Task: estimate the r2SCAN result for cubic SrTiO$_3$ (Pm-3m) doped with Mo on 6.25% of the Ti sites (1.0×10²¹ cm⁻³) (periodic array of neutral dopants, at the undoped r2SCAN lattice, site symmetry m-3m) (remark: not checked against measurements; another form is close in energy, and other methods may prefer it).
Answer: average bond length around Mo 1.966 angstrom, displacement Δr of Mo relative to the host lattice site 0.00 angstrom, M$_{tot}$ per dopant 2 μ_B, ⟨d$_{NN}$⟩ of the replaced atom in the pure host 1.953 angstrom, mean lattice strain Δa/a on cell relaxation 0.132 % and fractional lattice constant change divided by dopant number density 1.26 Å³